According to LDA, hexagonal Cu1 Pb1 Sr1 (P63/mmc, #194) has a formation energy of -0.30 eV per atom.
According to PET-MAD-S 1.6+D3(BJ) (machine-learned potential), MgCdHgS3 (Cm) has a formation energy of -0.94 eV per atom.
At the RPA@r2SCAN level, RhGaS (Pmn21) shows a formation energy of -0.60 eV per atom.
At the r2SCAN level, tetragonal Ag1 In1 S4 Si1 (I-4, #82) shows a formation energy of -0.68 eV per atom.
At the TM level, tetragonal Fe1 Ir1 La1 Si2 (I-4m2, #119) shows a formation energy of -0.88 eV per atom.
According to MACE-MPA-0 (machine-learned potential), monoclinic Cu1 In1 Mg1 Te3 (Cm, #8) has a formation energy of -0.48 eV per atom.
According to PBEsol, Hf3ZrC4 (I4/mmm) has a formation energy of -0.99 eV per atom.
At the PET-OMat-S (machine-learned potential) level, IrSn2 (Fm-3m) shows a formation energy of -0.29 eV per atom.